- eulytite (Bi4Si3O12): HSE high-frequency dielectric constant 3.76, refr. index 1.94, Δn 0.000, reflectivity below the band gap 0.102, electronic contribution to the polarizability 31.4 Å³ per formula unit; vs expt.: refractive index = 2.05 (eulytine, at 589 nm)
- BaGeSi3O9 (P-6c2): r²SCAN (remark: signs depend on the cell's orientation) second-order non-linear optical coefficient d22 0.53 pm/V
- Y2CoTiO6 (P2_1/c): r2SCAN+U and HSE06 frequency of the highest polar LO mode 716 cm^-1
- CaFeNiAs2 (I-4m2), inner-shell 2p electrons of Ni atoms, reference: NiAl, in space group 221: r²SCAN binding energy with respect to EF 852.41 eV, binding energy shift ΔEB -0.39 eV, initial-state BE shift -0.25 eV, final-state screening contribution to the chemical shift -0.15 eV
- KYO2 (R-3m), holes: r2SCAN with spin–orbit coupling thermoelectric power at 900 K and a carrier density of 1e+18 cm⁻³ 904 μV/K, thermoelectric power at 900 K and a carrier density of 1e+19 cm⁻³ 706 μV/K, thermoelectric power at 900 K and a carrier density of 1e+20 cm⁻³ 508 μV/K, thermoelectric power at 900 K and a carrier density of 1e+21 cm⁻³ 312 μV/K
- V2MoSiO6 (P1): r2SCAN+U and HSE06 (remark: signs depend on the cell's orientation) piezoelectric charge constant (d21) -1.9 pC/N, piezoelectric charge constant (d22) 2.7 pC/N, piezoelectric charge constant (d23) -0.6 pC/N, piezoelectric charge constant (d24) 4.6 pC/N, piezoelectric charge constant (d25) 3.9 pC/N, piezoelectric charge constant (d26) 0.4 pC/N
- Sr3SnN (Pm-3m): r2SCAN+rVV10 max. phonon frequency 351 cm^-1, mean vibrational frequency 138 cm^-1, first-moment Debye temperature 264 K, width of the largest phonon bandgap 38 cm^-1, ZPE 25.6 meV/atom, specific heat capacity at constant volume cV (T = 298 K) 0.300 J/(g K)
- Ba2(TeO2)(TeO3) (Pm): r²SCAN (remark: signs depend on the cell's orientation) e31 0.08 C m⁻², e32 0.15 C m⁻², e33 0.19 C m⁻², e35 -0.04 C m⁻²